Compound	Symmetry	Theory	DOS within ~0.4 eV of EF [states/eV per atom]	Spin polarization near the Fermi level [%]	Largest atomic spin magnetic moment [μ_B]
Rh4Fe	I4/mmm	DFT-PBEsol	1.325	3.07	2.454